| compound | theory | remark | computed Tauc gap [eV] |
|---|---|---|---|
| amorphous Ge31Se63Te6 | r²SCAN with HSE06's shift | a learned potential made the glass; this method failed a lab check: Tauc gap, between like materials | 1.378 |